Calculated properties

When the etch step (*Si)2(*SiI)SiI + H2O(g) → (*Si)2SiI(OH) + *SiHI (H2O breaking the Si-Si dimer bond) on (100) silicon with a 2×1 dimer reconstruction and every dimer atom singly I-terminated (A_cell = 1.18 nm²) is calculated with HSE06-D3(BJ)//r2SCAN+rVV10 (remark: r2SCAN+rVV10 missed its lab check on barriers; a higher saddle may lie on the way; a lower path may exist; includes the strain of a crowded layer), the barrier height ΔE‡ above the adsorbed pre-reaction complex is 2.38 eV, the energy of the transition state with respect to the infinitely separated reactants is 2.19 eV and the ΔE‡_rev is 1.48 eV. We ran ωB97M-V/SMD//B3LYP-D4 on the aqueous cleavage of the Ge-Si bond of Ge(SiH3)(OH)2-SiH3 (a cluster model of SiGe) by HF (6 further explicit waters, etchant at 1 mol/L, associative path) (remark: this method missed its lab check; ωB97M-V's barriers for Ge and SiGe are far above those from measured etch rates) and found that its contribution of the gas-phase electronic energy to Δ‡G at T = 25 °C is 67.0 kJ/mol, its ΔΔG‡_solv (continuum model, 25 °C) is 26.5 kJ/mol, its zero-point energy contribution to the Gibbs free energy of activation at 25 °C is -4.8 kJ/mol, its thermal contribution to the activation enthalpy (excluding zero-point energy) at 25 °C is -2.7 kJ/mol and its entropic contribution (−TΔS‡) to the Gibbs free energy of activation at 25 °C is 60.7 kJ/mol. When interstitial-type Zn defect near the boundary of non-crystalline Al2O3 on non-crystalline InGa3Zn2O8 (4.8 Å into the amorphous Al2O3 from interface 2, bonded to 4 O at charge +2, Fermi level at the VBM of amorphous InGa3Zn2O8, against hcp Zn) is calculated with r2SCAN (remark: one site in one model; not checked against measurements), the E_form(q = +2) is -4.20 eV. We ran rev-vdW-DF2 on the band of the C-C stretch of CH3 bonded to C (mixed with the N-C stretch of CH2 bonded to C and N; the lower in wavenumber of 2 such; 2 modes per cell) at the reacting site after the step N-H* + Hf(NEtMe)4 → N-Hf(NEtMe)3* + HNEtMe on (101) surface of α-cristobalite SiO2 with 4.9 NH2 groups per nm² (1.6 nm² per periodic cell) (remark: such values missed their lab check in r2SCAN+rVV10; one of several forms of this termination; the product may have lower forms) and found that its intensity-weighted band center in the harmonic approximation is 861 cm-1. When a Zn atom (bonded to 5 O; 3.73 Å from the defect) at an O vacancy holding one H (charge -1; as H on metal; the missing O was bonded to 2 In and 2 Zn; nearest metals Zn at 1.7 Å, Zn at 2.0 Å, In at 2.3 Å, In at 2.4 Å and Ga at 3.5 Å) in amorphous In-Ga-Zn oxide (In:Ga:Zn = 5:1:3) is calculated with LAK on r2SCAN geometries (remark: such values missed their lab check; a learned potential made the glass; it may ionize in a larger cell; metals trap two of the electrons, and in HSE06 such forms are almost never as stable as charge +1), the nuclear quadrupole coupling constant C_Q of ⁶⁷Zn is 19.1 MHz. When an intermediate local minimum on the potential energy surface of the gas-phase protolysis W(NH2)2Cl4 + NH3 → W(NH2)3Cl3 + HCl (S = 0, reacting bonds present: only the original H-N and the newly formed W-N) is calculated with PBE0-D3(BJ)//ωB97X-D3(BJ) (remark: not checked against measurements), the H_rel (298 K, separated reactants as zero) is -31.8 kJ/mol. When the Sn_Bi defect in α-Bi2Se3 (under the most favourable growth conditions for the dopant, Δμ_Sn = -0.58 eV and Δμ_Bi = -0.53 eV relative to the elemental phases) is calculated with r2SCAN+rVV10 with HSE06 band edges (remark: not checked against measurements), the ΔEf(q = +1) with the Fermi energy at the VBM is -0.12 eV, the ΔEf(q = 0) with the Fermi energy at the VBM is 0.37 eV, the ΔEf(q = -1) with the Fermi energy at the VBM is 0.82 eV and the defect formation energy E^f for a mid-gap Fermi level is 0.29 eV. When Si on Ga's site next to Si on Ga's site in zinc-blende GaP (space group F-43m) (charge 0, Cs symmetry, local vibrational mode: the 2nd highest of 6) is calculated with HSE06 at r2SCAN's lattice (remark: the structure may be metastable in r2SCAN), the harmonic mode frequency ω (64-site supercell, Brillouin zone sampled at one point) is 493 cm-1. When a surface Al atom (bonded to 3 O, and to Cl of the adsorbate; 0.2 Å below the adsorbate-free surface's top heavy atom) beside intact adsorbed AlCl3 on Al2O3 (amorphous, bare surface) (surface concentration Γ = 0.90 nm⁻²) is calculated with HSE06 ΔSCF on r2SCAN+rVV10 geometries (remark: its lab check passed, but had no case like this; one small patch, and a learned potential made the glass; partly dissociated, with a bond stretched by over 18%; its calibration, in a metal, may not carry over; a bond of the surface opens), the binding energy Eb of the aluminum 2p3/2 level with respect to the vacuum level of the surface without adsorbates (calibrated to one measured line) is 80.44 eV. We ran r2SCAN+rVV10 on a near-interface O vacancy at SiO2 on fully relaxed Si0.25Ge0.75(001) (1.4 Å into the amorphous SiO2 from interface 1, total charge 0, reaction: Si-Si + H2 → Si-H + H-Si) (remark: one path at one site in one model; the products have a lower arrangement; not checked against measurements) and found that its final-state energy on the reaction path, measured from the unreacted neutral site and isolated H2 is 0.67 eV. We ran rev-vdW-DF2 on r2SCAN+rVV10 geometries on one Se atom on free-standing monolayer 1H-WSe2 with two Se vacancies, one in each face and as close as they can be (at the transition state for passing through) (remark: bonds of the sheet break open; changing places with one of the sheet's atoms may be far easier) and found that its net magnetic moment is 2 Bohr magnetons. We ran r2SCAN+rVV10 on the etch step H(g) → H (on the site's own Si), with the surface's N-Si parted (the first reaction of H• near the Si-N back bond (to *NH) of (*N)2(*NH)SiF) on β-Si3N4(0001) surface with 6.0 F atoms and 6.0 NH groups per nm² (A_cell = 1.50 nm²) (remark: not checked against measurements) and found that its energy of adsorption before reaction (negative = favourable) is -0.10 eV and its E(product) − E(separated reactants) is 1.07 eV. We ran rev-vdW-DF2 on CCCC(CF)O adsorbed on Al/Cu-terminated η2-CuAl(001) (axes b < c < a) (remark: the surface itself rearranges) and found that its Bader charge on the adsorbate (net) is -3.49 e, its adsorbate-induced work function change, one adsorbate per 1.23 nm² is 0.86 eV and its highest unscaled harmonic adsorbate frequency ω_max is 1813 cm-1. We ran harmonic transition-state theory on optB88-vdW//rev-vdW-DF2 on the surface reaction MoI4* + Si* ⟶ MoI3* + SiI* over Si-terminated tetragonal MoSi2(112) with 16.9 nm⁻² of preadsorbed Si (slab cell with a surface area of 1.24 nm²) (remark: the same calculation in rev-vdW-DF2 missed its lab check on clean surfaces' barriers; the surface itself rearranges; the layer rearranges into a lower form than its reference; the layer has a lower arrangement that the search missed; the barrier may be too high, as the path starts above the reactants' lowest state; may be too fast, as any rise to the separated fragments isn't counted) and found that its log10 of the forward rate constant in s⁻¹ at 200 °C, per site at unit coverages is -0.3, its log10 of the forward rate constant in s⁻¹ at 300 °C, per site at unit coverages is 2.0 and its log10 of the forward rate constant in s⁻¹ at 400 °C, per site at unit coverages is 3.6. When the reaction O-H* + O-Zn(OH)* → (O)2Zn* + H2O (condensation; following O-H* + ZnMe2 → O-ZnMe* + CH4 and then O-ZnMe* + H2O → O-Zn(OH)* + CH4; the grafted Zn is bonded to one O and one OH of the surface) on hydroxylated wurtzite ZnO(0001), with 5.6 bridging OH per nm² (1.08 nm² cell) is calculated with r2SCAN+rVV10 (remark: the polar slab has an unscreened field), the net Bader charge of the reacting H atom at the saddle point is 0.63 e. When a-In-Zn-O (In:Zn = 1:2) containing an H_i defect (structure 7, 156 atoms per cell) is calculated with DD-PBE0 + transition-state theory with r2SCAN prefactors (remark: a learned potential made the glass; the activation energy is too high, to judge by measurements; corrected for the glass's own relaxation), the log D (base 10, D in cm²/s) for the +1 charge state at 100 °C is -15.4, the log D (base 10, D in cm²/s) for the +1 charge state at 200 °C is -12.5, the log D (base 10, D in cm²/s) for the +1 charge state at 300 °C is -10.6 and the log D (base 10, D in cm²/s) for the +1 charge state at 400 °C is -9.2.